DFT results

Within PBEsol on r²SCAN+rVV10 geometries, a free-standing HfO₂ slab (parent phase: tetragonal P42/nmc, orientation: (101), cation layers: 6) (indexed with a = 3.6 Å, b = 3.6 Å, c = 5.2 Å, clean slab, 1 Hf replaced by Ca in the middle layers, with 1 O vacancy, per 45 Å² cell) (remark: not checked against measurements; the doped film is only metastable) is found to have a solution energy (taking up rock-salt CaO and giving off monoclinic HfO2) of -0.097 eV per Ca and an abs. change in face-to-face E_vac offset (doped vs. undoped) of 0.22 eV.